* Na17BaMg18RhBi17 (space group Cm, monoclinic): r2SCAN+rVV10 (remark: the magnetic order is undecided) net magnetic moment 0.02 μB/atom
* GdBeBO4 (space group P1, triclinic): DFT (r2SCAN) bulk modulus 179 GPa
* Y2Ge2O7 (space group C2/m, monoclinic): DFT (r2SCAN) bulk modulus 132 GPa
* WMoO6 (space group Pmn2_1, orthorhombic): r2SCAN+U density 5.82 g/cm³, energy above competing phases 3 meV/atom